DFT results

vdW-DF predicts that La₄Ni₄Ge₂AsP in Imm2, #44 (remark: doubtful: it includes the strain energy of another functional's geometry) has a ΔH_mix relative to La₂Ni₂GeAs (P6̄m2) and La₂Ni₂GeP (P6̄m2) of -1.524 meV per atom.